Simulation summary

When gaseous Ni(CH3)Cp is calculated with ωB97M-V//ωB97X-D3(BJ) (remark: the singlet is spin-contaminated, so the true gap may be twice this), the energy of the singlet relative to the triplet is 40.9 kJ/mol. When monolayer GeSe (SnS type) (at +4% biaxial strain, uniform polarization reversal at fixed lattice, s is the path length over all atoms) is calculated with r²SCAN+rVV10 (remark: not checked against measurements), the polar displacement of the metals along the armchair axis at s = 0.21 Å is 0.61 Å, the polar displacement of the metals along the armchair axis at s = 0.5 Å is 0.44 Å, the polar displacement of the metals along the armchair axis at s = 0.74 Å is 0.26 Å, the polar displacement of the metals along the armchair axis at s = 1.09 Å is 0.07 Å and the polar displacement of the metals along the armchair axis at s = 1.4 Å is 0.00 Å. We ran HISS on an O vacancy in amorphous InGaZnO4 of low density (5.24 g/cm³) (mean over samples) (remark: a learned potential made the glass; not checked against measurements) and found that its long-range migration barrier from the deepest site (charge +2) is 1.88 eV. We ran r2SCAN on the asymmetric 40.5° grain boundary (5 -14 3)/(-5 -13 6) (Σ23) in fcc Cu and found that its radius of the largest interstitial hole, to the nearest nucleus is 2.00 Å. We ran ωB97M-V//r²SCAN+rVV10 on H2 adsorbed on a-Al2O3 (7.2 OH/nm²) bearing O-WCl4* from O-H* + WCl5 → O-WCl4* + HCl (lateral cell area: 1.11 nm²) (remark: not checked against measurements; one patch of a glass that a learned potential made; the precursor's own reaction is doubtful; the slab has a lower form) and found that its molecular adsorption energy (negative if bound) is -0.08 eV. When Si(OEt)4 adsorbed on bare Rh(111) (coverage 1.01 × 10¹⁴ cm⁻², molecular state) is calculated with vdW-DF2 (remark: the same calculation in r2SCAN+rVV10 missed its lab check), the adsorption energy (negative if bound) is -1.05 eV. When gaseous TiCl(NH3)⁺ (cation of: amminechlorotitanium) is calculated with ωB97M-V//ωB97X-D3(BJ), the ground-state spin multiplicity is 3. When the aqueous cleavage of the Sn-O bond of Sn(OH)3-OSn(OH)2CH3 (a cluster model of a tin-oxo resist) by acid hydrolysis with H3O⁺ (with 3 extra water molecules treated explicitly, 1 mol L⁻¹ etchant, via hydrolysis) is calculated with ωB97M-V/SMD//B3LYP-D4 (remark: this method missed its lab check; the change with temperature is unreliable; the metal has fewer neighbors than in many solids, so may react far more easily than its film; the metal may hold too few waters; ωB97M-V's barriers on metals are below measured ones; forms with a further bridge, which can be much lower, were left out), the Gibbs energy barrier at 80 °C (largest rise from the reactants or any minimum reached first) is 60.5 kJ/mol, the log10 of the Eyring rate per bond in s⁻¹ (80 °C, 1 mol/L of etchant) is 3.9, the Gibbs energy barrier at 160 °C (largest rise from the reactants or any minimum reached first) is 61.4 kJ/mol and the log10 of the Eyring rate per bond in s⁻¹ (160 °C, 1 mol/L of etchant) is 5.5. We ran r²SCAN+rVV10 on polar o-Hf0.5Zr0.5O2 with 6.25% of the cations replaced by Ca and 3.12% of the O sites left vacant as compensation ((111) growth plane, -2% biaxial strain, disorder represented by a single quasi-random Hf15Zr15Ca2O62 supercell) and found that its effective coordination number of Ca is 6.0, its mean bond length of Ca is 2.292 Å, its effective coordination number of Hf is 6.6, its mean bond length of Hf is 2.111 Å, its effective coordination number of Zr is 6.5 and its mean bond length of Zr is 2.126 Å. When HCHO on bare C54-phase TiSi2(001) (coverage 0.64 × 10¹⁴ cm⁻², molecular state) is calculated with optB88-vdW (remark: not checked against measurements; the thin slab distorts; the surface is metastable, as it has a lower form), the adsorption energy (negative if bound) is -2.37 eV. We ran ωB97M-V//ωB97X-D3(BJ) on gaseous AsH2(NEtMe) (name: (ethylmethylamino)arsine) and found that its N 2p share of the orbital emptied by vertical ionization is 69 %, its H 1s share of the orbital emptied by vertical ionization is 18 %, its C 2p share of the orbital emptied by vertical ionization is 8 % and its root-mean-square radius of the orbital emptied by vertical ionization is 1.6 Å. We ran PBE0-D3(BJ)//ωB97X-D3(BJ) on the reactant complex of the gas-phase reaction Hf(CH3O)(MeCp)2(CH3) + cyclo[OSiH2OSiH2] → Hf(OSiH2OSiH2OCH3)(MeCp)2(CH3) (singlet; second reactant: a molecular model of a siloxane ring of two Si; surface modeled: silica) (remark: not checked against measurements) and found that its enthalpy at 298 K relative to the separated reactants is -40.7 kJ/mol. We ran r²SCAN-D4//ωB97X-D3(BJ) on the reactant complex of the gas-phase reaction HfCpCl3 + Si(OH)(OSiH3)3 → Hf(OSi(OSiH3)3)CpCl2 + HCl (singlet; second reactant: a molecular model of a lone silanol; surface modeled: silica) (remark: not checked against measurements) and found that its enthalpy at 298 K relative to the separated reactants is -53.5 kJ/mol. When a hexagonal wurtzite AlN(0001) slab between the Si-terminated (001) surfaces of two CoSi2 electrodes shorted together (film thickness 8 cation planes, fluorite CoSi2 electrodes strained to the film, sharp interfaces, single domain) is calculated with LDA on r²SCAN+rVV10 geometries (remark: not checked against measurements; an electrode reconstructed), the out-of-plane electric field in the film (negative if it opposes the polarization) is 6.0 MV/cm. We ran rev-vdW-DF2 on AlH(Me-amd) adsorbed on Al/Sc-terminated Al3Sc(111) (Me-amd: N,N'-dimethylacetamidinate) and found that its C-C bond length within the adsorbate is 1.49 Å and its Al-H bond length within the adsorbate is 1.67 Å. We ran HSE06 on polar orthorhombic (Pca21) Hf0.5Zr0.5O2 with Eu on 6.25% of the cation sites and compensating vacancies on 1.56% of the O sites (stress-free, one quasi-random Hf15Zr15Eu2O63 cell, single domain, axis 1 the long one and 3 along the polarization as counted from fluorite) (remark: not checked against measurements) and found that its piezoelectric constant d33 is -1.7 pm/V, its piezoelectric constant d31 is -3.6 pm/V, its piezoelectric constant d32 is -2.2 pm/V, its piezoelectric constant d15 is -4.0 pm/V, its piezoelectric constant d24 is 6.4 pm/V and its piezoelectric constant d33,f of a clamped film (along c) is -3.40 pm/V.